Calculated properties

crystal  symmetry  method  computed lowest direct energy gap with spin–orbit effects [eV]
CsLaHgI₆ (cesium lanthanum mercury iodide)  C2, no. 5  r2SCAN+rVV10  2.10
IOF3  P212121  r2SCAN+rVV10  3.71
TaI₅Cl₆  P-1, no. 2  r2SCAN+rVV10  1.42
K₂WO₈  R-3c, no. 167  r²SCAN  2.94
Na₃Ag₃Sb₂ (sodium silver antimonide)  R-3m, no. 166  r2SCAN+rVV10  0.64
Y₂AgAuO₄ (yttrium silver gold oxide)  P-6m2, no. 187  r²SCAN  2.80
SrSn4Te6  P1  r2SCAN+rVV10  0.52
SrCu₂SnSe₄ (strontium copper tin selenide)  I222, no. 23  r2SCAN+rVV10  0.39
C12H24INaO6  R-3  r2SCAN+rVV10  4.66
Sb₂OS₂  P4/nmm, no. 129  r2SCAN+rVV10  0.13
PbHf₃O₈ (lead hafnium oxide)  P2, no. 3  r²SCAN  2.95
Tl₂KSbBr₆  R3, no. 146  r2SCAN+rVV10  2.85